AgPtSrBa in F-43m / r²SCAN / unscreened plasma energy of free electrons: 4.28 eV / lowest plasmon: 1.20 eV / width of clear window above plasmon: 0.00 eV / sunlight absorbed by an opaque piece: 51 % / daylight through a 10 nm film: 29 % / mean interband ε2 from 800 to 2500 nm: 4.6
Sc4Ni2Rh in R-3m / r²SCAN / unscreened plasma energy of free electrons: 3.60 eV / least unscreened plasma energy over polarisations: 3.41 eV / lowest plasmon: 12.42 eV / plasmonic quality −ε1/ε2 at 633 nm: 0.10 / sunlight absorbed by an opaque piece: 46 % / daylight through a 10 nm film: 35 %
Ti3Zr4 in P6_3/m / r²SCAN / unscreened plasma energy of free electrons: 2.24 eV / least unscreened plasma energy over polarisations: 1.84 eV / lowest plasmon: 9.63 eV / plasmonic quality −ε1/ε2 at 633 nm: 0.07 / sunlight absorbed by an opaque piece: 37 % / daylight through a 10 nm film: 17 %
Cu3RhCa2Ge4 in P-4m2 / r²SCAN / unscreened plasma energy of free electrons: 5.27 eV / least unscreened plasma energy over polarisations: 3.22 eV / lowest plasmon: 14.69 eV / plasmonic quality −ε1/ε2 at 633 nm: 0.98 / sunlight absorbed by an opaque piece: 33 % / daylight through a 10 nm film: 40 %
TaFe2Ru in P4mm / r²SCAN / unscreened plasma energy of free electrons: 2.68 eV / least unscreened plasma energy over polarisations: 2.59 eV / lowest plasmon: 15.80 eV / sunlight absorbed by an opaque piece: 40 % / daylight through a 10 nm film: 14 % / width of hyperbolic range: 0.00 eV
Ga2Y3Ge3 in I4cm / r²SCAN / unscreened plasma energy of free electrons: 2.91 eV / least unscreened plasma energy over polarisations: 2.55 eV / lowest plasmon: 15.15 eV / plasmonic quality −ε1/ε2 at 633 nm: 0.02 / sunlight absorbed by an opaque piece: 43 % / daylight through a 10 nm film: 21 %
Ru2BaSb2 in I4/mmm / r2SCAN+rVV10 / unscreened plasma energy of free electrons: 3.05 eV / least unscreened plasma energy over polarisations: 2.72 eV / lowest plasmon: 11.82 eV / sunlight absorbed by an opaque piece: 53 % / daylight through a 10 nm film: 29 % / width of hyperbolic range: 0.00 eV
In3PtY2 in Pmm2 / r²SCAN / unscreened plasma energy of free electrons: 4.20 eV / least unscreened plasma energy over polarisations: 2.61 eV / lowest plasmon: 12.47 eV / plasmonic quality −ε1/ε2 at 633 nm: 0.03 / sunlight absorbed by an opaque piece: 43 % / daylight through a 10 nm film: 25 %